Calculations on RuCoCu₂ (P4/mmm) with DFT (PBEsol) yield a cell parameter a of 2.493 angstrom, a cell length c of 7.600 angstrom, a ρ of 10.10 g/cm3, an average nearest-neighbor distance of 2.493 angstrom and a minimum interatomic distance of 2.493 angstrom.
With r2SCAN meta-GGA, we obtain for Sn₄Hg₂SeS₂Te₃ (Pm) a formation enthalpy of -0.26 eV per atom.
Calculations on a sheet of Mo3Re2S10 (Cm) (1 layer) with HSE06+D3(BJ) yield a calculated min. direct gap of 0.809 eV.
With DFT (PBEsol), we obtain for the ZrTi₄Fe₅(110) surface (P4/mmm) (slab thickness = 8.4 Å) a specific surface energy of 2.61 J m⁻².
With r2SCAN+SOC, we obtain for Nb₃C₂ (R3̄c) a DOS near EF (about ±0.2 eV) of 0.504 states/eV per atom.
Calculations on a slab model of the (101) surface of IrAuSn₄ (parent-cubic {111} orientation, thickness of about 11 Å, with replacement of the outermost tin by indium) with DFT (PBEsol) yield an electron work function of 4.21 eV.
Calculations on the point defect Nᵢ (q = 0) in Hf₂TiPt₉ (P4/mmm) (24-atom supercell, referenced to the pure elements) with HSE06 hybrid DFT (remark: doubtful: it includes the strain energy of another functional's geometry) yield a formation energy E_f of 2.91 eV.
Calculations on an isolated sheet of Re₂SSeTe₂ (P1̄) (N = 2 layers) with rVV10 yield a CBM depth below vacuum of 4.21 eV.
With r2SCAN meta-GGA, we obtain for the TaRhP(001) surface (Pnma) (slab thickness = 3.6 Å) an average nearest-neighbor distance of 2.365 angstrom, an extent of the slab's atomic coordinates along the surface normal of 2.120 angstrom and a minimum interatomic distance of 2.272 angstrom.
Calculations on MgWO₄ (I4₁/a) with DFT (PBEsol) (remark: doubtful) yield a reciprocal of the direction-averaged inverse hole effective mass of 1.801 m_e.
Calculations on Mo substituting for Cr in Cr2Hf2C3 (P-1) (1 in 10) with MACE-MPA-0 (machine-learned potential) yield a substitution energy of 0.28 eV.
With r2SCAN meta-GGA, we obtain for the point defect V_Ti (q = 0) in Ba₃Ti₂S₇ (I4/mmm) (24-atom supercell, referenced to the pure elements) (remark: doubtful: the cell's symmetry or starting geometry may have kept it from a lower structure) a formation energy E_f of 8.17 eV.